[r2SCAN+rVV10] a free-standing (010) film of 7 cation layers cut from polar orthorhombic (Pca21) Hf0.5Zr0.5O2, polar axis c, Hf and Zr in alternate planes, bare (remark: not checked against measurements): layer-averaged cation Bader charge (cation layer 7, numbered from the side with the higher vacuum level) = 2.57 e
[r2SCAN+rVV10] free-standing (101) slab of polar orthorhombic (Pca21) ZrO2 with 8 cation layers, P ∥ c, 2 × (O → 2 F) per face, 37 Å² cell (remark: not checked against measurements; it may have no barrier to the lower form; only metastable): average Bader charge on the cations of cation plane 7, counting from the surface with positive polarization charge = 2.71 e, average Bader charge on the cations of cation plane 8, counting from the surface with positive polarization charge = 2.72 e
[r2SCAN+rVV10] free-standing (011) slab of polar orthorhombic (Pca21) HfO2 with 8 cation layers, c-axis polarization, 2 H2O added to each side of the slab, in-plane cell area 37 Å² (remark: not checked against measurements): average Bader charge on the cations of cation plane 7, counting from the surface with positive polarization charge = 2.65 e, average Bader charge on the cations of cation plane 8, counting from the surface with positive polarization charge = 2.66 e
[r2SCAN+rVV10] freestanding (0001)-oriented film of wurtzite AlN (P63mc, 10 cation layers thick), pristine surface (remark: not checked against measurements): average Bader charge on the cations of cation plane 7, counting from the surface with positive polarization charge = 2.42 e, average Bader charge on the cations of cation plane 8, counting from the surface with positive polarization charge = 2.42 e, average Bader charge on the cations of cation plane 9, counting from the surface with positive polarization charge = 2.42 e, average Bader charge on the cations of cation plane 10, counting from the surface with positive polarization charge = 2.42 e